Simulation summary

## Rb$_2$Al$_2$Se$_3$S [Pm]
HSE06 hybrid DFT results
RbAlS$_2$–RbAlSe$_2$ mixing energy (Ama2 endmembers as reference): -0.915 meV/atom

## Rb2Al2SeS3 [Pm]
HSE06 hybrid DFT results
RbAlS$_2$–RbAlSe$_2$ mixing energy (Ama2 endmembers as reference): -1.225 meV/atom